First-principles data

[DFT (r2SCAN)] Li2TeCl6 (space group P-31m), P-31m order with 33% unlike pairs (remark: doubtful: it includes the strain energy of another functional's geometry): energy difference ΔE with respect to the P-31m arrangement having 67% dissimilar-atom pairs = 402.0 meV/atom
[DFT (r2SCAN)] LaY3Zn3Ga (space group R-3m), R-3m order with 50% unlike pairs: density of states within about 0.4 eV of the Fermi energy = 0.755 states/eV per atom, energy difference ΔE with respect to the R3m arrangement having 50% dissimilar-atom pairs = -7.506 meV/atom
[DFT (PBEsol)] Fe2CoPt2Ni (space group P4mm): cell volume per atom = 12 Å3/atom
[DFT (r2SCAN)] Fe3In4 (space group C2/m), at 16 GPa: total magnetic moment per atom = 0.0 μB per atom
[sX-LDA] K5CuSb2 (space group R-3m): calculated energy band gap = 0.9 eV
[DFT (LDA)] ZrV2S4 (space group Cm): density of states within about 0.2 eV of the Fermi energy = 0.580 states/eV per atom, electron spin polarization in an energy window around E_F = 7.58 %, maximum local spin moment = 1.947 Bohr magnetons
[DFT (LDA)] Sc2Pd2Pb (space group P4/mbm) (remark: doubtful): density of states within about 0.2 eV of the Fermi energy = 0.526 states/eV per atom
[hybrid DFT (HSE06)] Zr2Fe8SiGe3 (space group Amm2), no spin: cell volume per atom = 13 Å3/atom